Computed values

Ge, substitutional Se (Se_Ge), at the measured lattice, charge +2, atom: Se with 4 Ge at 2.59 to 2.60 Å, part of the defect
functional: HSE06 ΔSCF on r2SCAN geometries
remark: such values missed their lab check, which had only other elements; one k-point can split like atoms by about 0.3 eV; less sure, as charge may have moved towards the hole
core-level Se 3d binding-energy shift (relative to Se on Ge's site at charge 0): 1.03 eV

2H-WSe2 (space group P63/mmc), tungsten divacancy (V_W–V_W), 2H polytype, at the measured lattice, charge 0, atom: Se with 2 Se at 2.49 to 2.59 Å and 1 W at 2.51 Å, bonded to the defect's own Se
functional: r2SCAN ΔSCF
remark: such values missed their lab check, which had only other elements
core-level Se 3d binding-energy shift (relative to the perfect crystal): 0.21 eV
initial-state part of the Se 3d shift (relative to the perfect crystal): 0.74 eV
final-state (screening) part of the Se 3d shift (relative to the perfect crystal): -0.53 eV